Calculated properties

Within r²SCAN+SOC, Zr2BiSb in R3m, rhombohedral ([0001] axis strained uniaxially by -2.25%) is found to have an average DOS within approximately ±0.2 eV of the Fermi level of 0.284 states/eV per atom and an average v_F of 2.829 10⁵ m/s.
Within DFT (PBEsol), Cu3InFe2S6 in C2 (remark: not the ground state) is found to have an E_f of -0.4 eV atom⁻¹.
Within DFT (PBEsol), AgAu2TlTiS4 in P-42m is found to have a volume per atom of 24 Å³/atom.
Within DFT (PBEsol), Pd2B in Pnnm (+2% uniaxial strain along [001]) is found to have an average DOS within approximately ±0.2 eV of the Fermi level of 0.275 states/eV per atom, a ΔE vs. the undeformed cell of 2.382 meV/atom and a uniaxial normal stress (compression negative) of 3.125 GPa.